First-principles data

formula; space group; functional; result
tetragonal GaMgRu; I4mm; DFT-PBEsol; "elastic constant C13 61.56 GPa; elastic constant C33 99.26 GPa; elastic constant C44 76.55 GPa; Poisson's ratio (Hill average) 0.232; longitudinal speed of sound in a polycrystal 4.995 km/s; transverse speed of sound in a polycrystal 2.950 km/s"
CuAl2AsSe2; I-4m2; DFT-PBEsol; "elastic constant C13 58.20 GPa; elastic constant C33 98.86 GPa; elastic constant C44 40.44 GPa; Poisson's ratio (Hill average) 0.311; longitudinal speed of sound in a polycrystal 5.083 km/s; transverse speed of sound in a polycrystal 2.662 km/s"
tetragonal PdTi2W; P4/mmm; DFT-PBEsol; "elastic constant C13 131.5 GPa; elastic constant C33 286.3 GPa; elastic constant C44 69.01 GPa; Drude plasma energy (mean over directions) 4.577 eV; Drude plasma energy (in the basal plane) 4.978 eV; Drude plasma energy (along c) 3.645 eV"
tetragonal AlC2Zr; P4/mmm; DFT-PBEsol; "elastic constant C13 116.1 GPa; elastic constant C33 324.5 GPa; elastic constant C44 88.19 GPa; Drude plasma energy (mean over directions) 5.695 eV; Drude plasma energy (in the basal plane) 4.476 eV; Drude plasma energy (along c) 7.566 eV"